formula; space group; case; theory; remark; ¹⁹F isotropic hyperfine interaction A_iso [MHz]; ¹⁹F dipolar hyperfine coupling T (A∥ = A_iso + 2T) [MHz]
4H-SiC; P63mc; S on C's site next to interstitial F, 4H polytype, charge 0, spin 1/2, on the hexagonal site of C, about Cs symmetry, nucleus: F with 3 Si at 1.88 to 1.95 Å, part of the defect, 4.38 Å from the atom with the most spin; HSE06; "probably depends on the cell's size; in a test radical the isotropic part was over 25% off the all-electron value"; 4.22; 3.01